Simulation summary

BGO (BGO) | r2SCAN meta-GGA | magnetization M: 0.00 Bohr magnetons per atom
tetragonal Ca7RuO7 (P4/nmm, No. 129) | r2SCAN meta-GGA (remark: the magnetic order is undecided) | magnetization M: 0.06 Bohr magnetons per atom